Calculated properties

tetragonal TiSrO3 (No. 140), Ag-on-Ti substitution, charge -1, spin 1, about C1 symmetry, nucleus: Ti with 6 O at 1.88 to 2.04 Å, 3.94 Å from the atom with the most spin by HSE06 (remark: hardly checked against measurements for such a metal; some of the distortion may be the host's own) → principal value of A(⁴⁷Ti) with the smallest magnitude -4.06 MHz, ⁴⁷Ti principal hyperfine coupling constant (intermediate in magnitude) -4.09 MHz, ⁴⁷Ti principal hyperfine coupling constant (largest in magnitude) -7.50 MHz, core contribution to A_iso(⁴⁷Ti) 0.48 MHz
rutile TiO2 (No. 136), Os-on-Ti substitution, charge 0, spin 1, about D2h symmetry, nucleus: Ti with 6 O at 1.91 to 2.00 Å, 3.59 Å from the atom with the most spin, mean of 4 alike by HSE06 (remark: hardly checked against measurements for such a metal) → principal value of A(⁴⁷Ti) with the smallest magnitude -0.10 MHz, ⁴⁷Ti principal hyperfine coupling constant (intermediate in magnitude) -0.34 MHz, ⁴⁷Ti principal hyperfine coupling constant (largest in magnitude) -1.13 MHz, core contribution to A_iso(⁴⁷Ti) 0.48 MHz
bixbyite In2O3 (Ia-3), Ti on In's site next to interstitial O, charge +2, spin 1/2, on the In site with 6 O at a mean 2.19 Å, about C1 symmetry, nucleus: Ti with 7 O at 1.91 to 2.13 Å, part of the defect, 2.13 Å from the atom with the most spin by HSE06 (remark: transition-metal guests' couplings missed their lab check) → principal value of A(⁴⁷Ti) with the smallest magnitude 0.81 MHz, ⁴⁷Ti principal hyperfine coupling constant (intermediate in magnitude) 0.97 MHz, ⁴⁷Ti principal hyperfine coupling constant (largest in magnitude) 1.66 MHz, core contribution to A_iso(⁴⁷Ti) -0.88 MHz
GaAs, interstitial Ti, charge +1, spin 3/2, about Td symmetry, nucleus: Ti with 4 Ga at 2.63 Å and 6 As at 2.85 Å, part of the defect and with the most spin by HSE06 (remark: transition-metal guests' couplings missed their lab check; much of the isotropic part may be the PAW potential's error; the orbital term is left out, and may be large) → principal value of A(⁴⁷Ti) with the smallest magnitude 21.3 MHz, ⁴⁷Ti principal hyperfine coupling constant (intermediate in magnitude) 21.3 MHz, ⁴⁷Ti principal hyperfine coupling constant (largest in magnitude) 21.3 MHz, core contribution to A_iso(⁴⁷Ti) 33.9 MHz
hafnon (HfSiO4), O vacancy next to a Ti-on-Hf substitution, charge -1, spin 1/2, about Cs symmetry, nucleus: Ti with 7 O at 2.11 to 2.27 Å, part of the defect and with the most spin by HSE06 (remark: transition-metal guests' couplings missed their lab check; much of the isotropic part may be the PAW potential's error; the orbital term is left out, and may be large) → principal value of A(⁴⁷Ti) with the smallest magnitude 27.9 MHz, ⁴⁷Ti principal hyperfine coupling constant (intermediate in magnitude) 28.8 MHz, ⁴⁷Ti principal hyperfine coupling constant (largest in magnitude) 84.1 MHz, core contribution to A_iso(⁴⁷Ti) 64.5 MHz
MgO, Ti-on-Mg substitution next to a N-on-O substitution, charge +2, spin 1/2, about C2v symmetry, nucleus: Ti with 5 O at 1.98 to 2.01 Å and 1 N at 2.00 Å, part of the defect, 2.0 Å from the atom with the most spin by HSE06 (remark: transition-metal guests' couplings missed their lab check) → principal value of A(⁴⁷Ti) with the smallest magnitude 4.54 MHz, ⁴⁷Ti principal hyperfine coupling constant (intermediate in magnitude) 5.08 MHz, ⁴⁷Ti principal hyperfine coupling constant (largest in magnitude) 5.16 MHz, core contribution to A_iso(⁴⁷Ti) -1.42 MHz
monoclinic ZrO2, O self-interstitial next to a Ti-on-Zr substitution, charge +1, spin 1/2, about C1 symmetry, nucleus: Ti with 7 O at 1.87 to 2.35 Å, part of the defect, 2.98 Å from the atom with the most spin by HSE06 (remark: transition-metal guests' couplings missed their lab check) → principal value of A(⁴⁷Ti) with the smallest magnitude 0.58 MHz, ⁴⁷Ti principal hyperfine coupling constant (intermediate in magnitude) 0.68 MHz, ⁴⁷Ti principal hyperfine coupling constant (largest in magnitude) 0.93 MHz, core contribution to A_iso(⁴⁷Ti) -0.37 MHz